Computed values

[HSE06] Ge-I, vacancy–H complex (V_Ge–Hᵢ), at the measured lattice, charge 0, spin 1/2, about Cs symmetry, nucleus: Ge with 4 Ge at 2.45 Å, 4.14 Å from the atom with the most spin (remark: probably depends on the cell's size; sensitive to the k-mesh; rough, as it's sensitive to the k-mesh; the isotropic part lacks core polarization): isotropic ⁷³Ge hyperfine constant = -6.49 MHz, ⁷³Ge anisotropic hf coupling A_aniso (A∥ = A_iso + 2A_aniso) = -2.08 MHz